compound; symmetry; method; result
Ba₃Ni₂Zn; Pnma; r2SCAN; "Ba 5p orbital occupancy per atom 6.0; occupied Ba 5p band centre relative to E_F -14.11 eV; Ni 3d orbital occupancy per atom 9.2; occupied Ni 3d band centre relative to E_F -1.26 eV; Zn 3d orbital occupancy per atom 10; occupied Zn 3d band centre relative to E_F -7.30 eV"
NaPaGeO₅; C2/c; r2SCAN; "Pa 6d orbital occupancy per atom 1.6; mean energy of the filled protactinium 6d states measured from the valence band edge -2.87 eV; Pa 5f orbital occupancy per atom 1.5; mean energy of the filled protactinium 5f states measured from the valence band edge -1.64 eV; Ge 4s orbital occupancy per atom 0.6; mean energy of the filled germanium 4s states measured from the valence band edge -6.83 eV"